Calculated properties

crystal  space group  case  method  remark  relaxed ΔW<sub>sep</sub> per Al atom (bulk-to-surface E<sub>seg</sub>, negative if embrittling) [eV]  relative shift of the relaxed separation work from the pure-crystal value [%]  relaxed work of separation W<sub>sep</sub> (both surfaces combined) [J/m²]
cobalt disilicide (CoSi<sub>2</sub>)  Fm-3m, #225  brittle cleavage along a (111) sheet of Al solutes occupying Co lattice sites, C1 fluorite type, Al density 2.05 nm⁻² (1/4 planar primitive cells), cell kept neutral, split between atomic planes 1.53 Å apart, Si as the outermost layer on each side  r²SCAN  not checked against measurements  -1.22  -11.9  2.96